First-principles data

1. orthorhombic ZrSi₂ (Cmcm), unsupported (001) film with a thickness of 0.55 nm, made, 3 atomic layers: r2SCAN N(E_F) 0.456 states/(eV atom)